{"formula": "α-cristobalite SiO2(101) at a coverage of 4.9 NH2 nm⁻²", "case": "band of the symmetric N-H stretch of NH2 bonded to Si (2 modes per cell) at the reacting site after the step N-H* + HfCl4 → N-HfCl3* + HCl, 1.6 nm² cell", "xc": "HSE06-D3(BJ)", "remark": "not checked against measurements; one of several forms of this termination; the product may have lower forms", "infrared intensity I⊥ (per cell, field perpendicular to the surface plane) [km/mol]": 17}
{"formula": "otherwise H-saturated Si(110) surface", "case": "band of the symmetric N-H stretch of NH2 bonded to Si (one mode per cell) at the reacting site after the step NH3(g) → NH2* + H* (at two bonded surface atoms (bare Si and bare Si)), 1.3 nm² cell", "xc": "r2SCAN+rVV10", "remark": "not checked against measurements; the product may have lower forms", "infrared intensity I⊥ (per cell, field perpendicular to the surface plane) [km/mol]": 1.3}
{"formula": "β-Si3N4(10-10) with 4.5 NH2/nm² and 4.5 NH/nm²", "case": "band of the rock of NH2 bonded to Si (the lower in wavenumber of 2 such; one mode per cell) at the reacting site after the step N-H* + Hf(NMe2)4 → N-Hf(NMe2)3* + HNMe2, 1.3 nm² cell", "xc": "rev-vdW-DF2", "remark": "not checked against measurements; the product may have lower forms", "infrared intensity I⊥ (per cell, field perpendicular to the surface plane) [km/mol]": 1.8}
{"formula": "bare h-La2O3(0001)", "case": "band of the antisymmetric deformation of CH3 bonded to Si (6 modes per cell) at the reacting site after the step SiMe3(NMe2) → SiMe3* + NMe2*, 1.2 nm² cell", "xc": "r2SCAN+rVV10", "remark": "not checked against measurements; the product may have lower forms", "infrared intensity I⊥ (per cell, field perpendicular to the surface plane) [km/mol]": 12}
{"formula": "clean Ru(0001) surface", "case": "band of the umbrella of CH3 bonded to Si (one mode per cell) at the reacting site before the step Cl* + SiMe3* → SiMe3Cl (earlier: SiMe3Cl dissociates at its bond to Cl), 1.0 nm² cell", "xc": "DFT (PBEsol)", "remark": "not checked against measurements", "infrared intensity I⊥ (per cell, field perpendicular to the surface plane) [km/mol]": 1.9}
{"formula": "hydroxylated monoclinic HfO2(-111), with 2.3 terminal OH and 2.3 bridging OH per nm²", "case": "band of the torsion of OH bonded to Hf (one mode per cell) at the reacting site before the step O-H* + O-MoO2Cl* → (O)2MoO2* + HCl (earlier: MoO2Cl2 binds at O-H and loses Cl as HCl), 1.3 nm² cell", "xc": "DFT (PBEsol)", "remark": "not checked against measurements; other bonds also changed, which the equation doesn't show", "infrared intensity I⊥ (per cell, field perpendicular to the surface plane) [km/mol]": 32}
{"formula": "saturated AlN(10-10) with one Al–NH2 bond per topmost Al and one N–H bond per topmost N", "case": "band of the scissor of NH2 bonded to Al and Hf (one mode per cell) at the reacting site before the step N-H* + N-Hf(NH2)3* → (N)2Hf(NH2)2* + NH3 (earlier: HfCl4 binds at N-H and loses Cl as HCl, then NH3 replaces the grafted group's Cl with NH2, releasing HCl (three times)), 0.9 nm² cell", "xc": "r2SCAN+rVV10", "remark": "not checked against measurements", "infrared intensity I⊥ (per cell, field perpendicular to the surface plane) [km/mol]": 0.0}
{"formula": "a-InGaZnO4 with 6.9 surface OH sites per nm²", "case": "band of the bend of OH bonded to Al, Ga and In (the higher in wavenumber of 2 such; one mode per cell) at the reacting site after the step O-H* + O-AlMe2* → (O)2AlMe* + CH4 (earlier: AlMe3 monomer binds at O-H and loses Me as CH4), 1.2 nm² cell", "xc": "r2SCAN+rVV10", "remark": "not checked against measurements; one small patch, and a learned potential made the glass; noisy force constants; the product may have lower forms", "infrared intensity I⊥ (per cell, field perpendicular to the surface plane) [km/mol]": 27}
{"formula": "pristine InP(110)", "case": "band of the C-H stretch of CH3 bonded to N (the higher in wavenumber of 2 such; one mode per cell) at the reacting site after the step SiMe3(NMe2) → SiMe3* + NMe2*, 1.5 nm² cell", "xc": "r2SCAN+rVV10", "remark": "not checked against measurements; the product may have lower forms", "infrared intensity I⊥ (per cell, field perpendicular to the surface plane) [km/mol]": 26}
{"formula": "GaN(0001) with 0.75 ML OH and 0.25 ML H2O on the top-layer Ga atoms", "case": "band of the Ga-O stretch of OH bonded to Ga (mixed with the torsion of OH bonded to Ga; 10 modes per cell), 1.0 nm² cell", "xc": "DFT (PBEsol)", "remark": "not checked against measurements; the slab has an unscreened polarization field; another conformer than in r2SCAN+rVV10", "infrared intensity I⊥ (per cell, field perpendicular to the surface plane) [km/mol]": 140}
{"formula": "bare Mo(110)", "case": "band of the C-H stretch of CH3 bonded to three Mo (one mode per cell) at the reacting site after the step GaMe3 → GaMe2* + Me*, 1.1 nm² cell", "xc": "r2SCAN+rVV10", "remark": "not checked against measurements; the product may have lower forms", "infrared intensity I⊥ (per cell, field perpendicular to the surface plane) [km/mol]": 0.1}
{"formula": "Ge(100)-(2×1) with 0.5 ML SH and 0.5 ML H (one of each on every dimer, SH all on one side of the row)", "case": "band of the Mo-S stretch of S bonded to Ge and Mo (one mode per cell) at the reacting site after the step S-H* + MoO2Cl2 → S-MoO2Cl* + HCl, 1.3 nm² cell", "xc": "r2SCAN+rVV10", "remark": "not checked against measurements; the product may have lower forms", "infrared intensity I⊥ (per cell, field perpendicular to the surface plane) [km/mol]": 0.6}
{"formula": "clean Cu(111) surface", "case": "band of the symmetric Mo-C stretch of C bonded to Mo and O (mixed with the skeletal bend at C bonded to Mo and O; one mode per cell) at the reacting site after the step Mo(CO)6 → Mo(CO)5* + CO*, 0.9 nm² cell", "xc": "DFT (PBEsol)", "remark": "not checked against measurements; the product may have lower forms", "infrared intensity I⊥ (per cell, field perpendicular to the surface plane) [km/mol]": 0.3}
{"formula": "clean Ir(111) surface", "case": "band of the symmetric C-H stretch of CH3 bonded to C (one mode per cell) at the reacting site after the step Ru(EtCp)2 → C14H17Ru* + H* (Ru(EtCp)2 dissociates at a C-H bond of an ethyl's CH3), 1.0 nm² cell", "xc": "rev-vdW-DF2", "remark": "not checked against measurements; the product may have lower forms", "infrared intensity I⊥ (per cell, field perpendicular to the surface plane) [km/mol]": 3.5}